Task: estimate the r2SCAN+rVV10 result for In(110)/PbBr<sub>2</sub>(100).
Answer: minimum distance across the interface d<sub>min</sub> 2.96 Å and interface dipole -1.04 eV

Q: What does r2SCAN give for TiTa3C2 (P21/c)?
A: The modulus of rigidity (G) is 127 GPa and the modulus of elasticity is 326 GPa.

Task: estimate the r2SCAN+rVV10 result for Ti<sub>5</sub>Se<sub>4</sub>(100)/ZnSe(110) (remark: this method failed a lab check: work of separation).
Answer: separation work 0.234 J m⁻²

Q: What does r2SCAN+rVV10 with HSE06 band edges give for P63/m Si3N4(10-10) on Amm2 KNbO3(010)?
A: The valence band discontinuity ΔE<sub>v</sub> (positive if higher in Si<sub>3</sub>N<sub>4</sub>) is 1.64 eV and the conduction band discontinuity ΔE<sub>c</sub> (positive if higher in Si<sub>3</sub>N<sub>4</sub>) is 4.14 eV.

Q: What does HSE06 give for PbGe<sub>2</sub>O<sub>6</sub> (P-31m)?
A: The HSE06 electron DOS mass is 0.18 m₀, the electron complexity factor (HSE06) is 1, the effective mass m* of electrons along the axis of smallest mass from the HSE06 hybrid functional is 0.17 m₀, the largest principal electron effective mass (HSE06) is 0.19 m₀, the assured n-type complexity factor calculated with the HSE06 hybrid functional is 1 and the assured electron density-of-states effective mass (HSE06) is 0.18 m₀.

Task: estimate the HSE06 + SOC result for the In<sub>0.5</sub>Al<sub>0.3125</sub>Ga<sub>0.1875</sub>As/In<sub>0.1875</sub>Ga<sub>0.8125</sub>As<sub>0.1875</sub>Sb<sub>0.8125</sub> heterojunction on InP(001).
Answer: conduction band discontinuity ΔE<sub>c</sub> (positive if higher in In<sub>0.1875</sub>Ga<sub>0.8125</sub>As<sub>0.1875</sub>Sb<sub>0.8125</sub>) 0.294 eV, valence band discontinuity ΔE<sub>v</sub> (positive if higher in In<sub>0.5</sub>Al<sub>0.3125</sub>Ga<sub>0.1875</sub>As) -0.969 eV, calculated E<sub>g</sub>(In<sub>0.5</sub>Al<sub>0.3125</sub>Ga<sub>0.1875</sub>As) 1.11 eV and calculated E<sub>g</sub>(In<sub>0.1875</sub>Ga<sub>0.8125</sub>As<sub>0.1875</sub>Sb<sub>0.8125</sub>) 0.438 eV

Q: What does r2SCAN give for a (213)-oriented surface of ZrOsB (I4<sub>1</sub>md) (remark: perhaps lowered by a distortion)?
A: The specific surface energy is 1.71 J m⁻².

Q: What does r2SCAN+rVV10 with HSE06 band edges give for a film of ZnSe(100) on Cu<sub>2</sub>ZnGeSe<sub>4</sub>(001)?
A: The valence band discontinuity ΔE<sub>v</sub> (positive if higher in ZnSe) is -0.0256 eV and the conduction band discontinuity ΔE<sub>c</sub> (positive if higher in ZnSe) is 1.52 eV.

Q: What does r2SCAN with hybrid band edges give for an a-Lu<sub>0.6</sub>P<sub>0.4</sub>O<sub>1.9</sub>/4H-SiC gate stack (remark: a learned potential made the glass)?
A: The hole tunneling barrier is 2.24 eV.

Task: estimate the r2SCAN+rVV10 result for PtSe<sub>2</sub>(0001)/hexagonal ZnS(0001)A [4H polytype].
Answer: minimum distance across the interface d<sub>min</sub> 3.12 Å and interface dipole 0.0864 eV

Q: What does r2SCAN+rVV10 give for Sn(100) on a rock salt-type TaC(110) substrate?
A: The ideal work of separation (W<sub>sep</sub>) is 2.65 J m⁻², the adhesion work (no more than twice the surface energy of the metal) is 1.19 J m⁻², the equilibrium contact angle is 0 degrees and the equilibrium interfacial distance d<sub>0</sub> is 2.30 Å.

Q: What does r2SCAN+rVV10 give for SrF<sub>2</sub>(111)/Ge<sub>2</sub>Sb<sub>2</sub>Te<sub>5</sub>(0001)?
A: The separation work is 0.249 J m⁻², the minimum distance across the interface d<sub>min</sub> is 3.63 Å and the interface dipole is 0.0990 eV.

Q: What does r2SCAN+rVV10 with HSE06 band edges give for a tetragonal MoO<sub>2</sub>(100)/CuAlS<sub>2</sub>(103) stack (remark: this method failed a lab check: a barrier's change between two metals on one substrate)?
A: The electron injection barrier is 2.38 eV and the hole injection barrier is 0.756 eV.

Task: estimate the r2SCAN+rVV10 with HSE06 band edges result for Fd-3m TiW(100) [bcc (100)] on F-43m BP(100), fit 2 (remark: this method failed a lab check: a barrier's change between two metals on one substrate).
Answer: electron injection barrier 0.766 eV and hole injection barrier 1.18 eV

Task: estimate the a dielectric-dependent hybrid + SOC result for the NaTa<sub>0.5</sub>Sb<sub>0.5</sub>O<sub>3</sub>/PbTiO<sub>3</sub> heterojunction on CaZr<sub>0.5</sub>Ge<sub>0.5</sub>O<sub>3</sub>(001) (remark: this method failed a lab check: barrier for electrons).
Answer: conduction band discontinuity ΔE<sub>c</sub> (positive if higher in PbTiO<sub>3</sub>) -1.19 eV

Q: What does r2SCAN+rVV10 with HSE06 band edges give for a Ni<sub>2</sub>Ge(101)/SnO<sub>2</sub>(110) stack (remark: this method failed a lab check: a barrier's change between two metals on one substrate)?
A: The electron injection barrier is -0.0417 eV and the hole injection barrier is 2.89 eV.